compound; system; method; remark; core-level Ti 2p3/2 binding-energy shift (relative to Ti bonded to 4 I in gaseous titanium tetraiodide) [eV]
amorphous Al2O3 with a surface OH density of 7.2 nm⁻²; Ti atom (bonded to 4 I, and to 2 O of the surface) of intact adsorbed TiI4, coverage 0.90 per nm²; PBEsol ΔSCF on r2SCAN+rVV10 geometries; "not checked against measurements; one small patch, and a learned potential made the glass; the surface is metastable, as it has a lower form; partly dissociated, with a bond stretched by over 18%; a bond of the surface opens; less sure for a transition metal in a compound"; -1.15